Simulation summary

[optB88-vdW] Ag3Au4Pd, slab cut parallel to the (100) plane, about 10 Å thick ({110} on the underlying tetragonal axes): density of states within about 0.2 eV of the Fermi level = 0.267 states/eV per atom
[r²SCAN] CuPdLa2 (space group Amm2): density of states within about 0.2 eV of the Fermi level = 0.938 states/eV per atom, mean Fermi velocity = 3.531 10⁵ m/s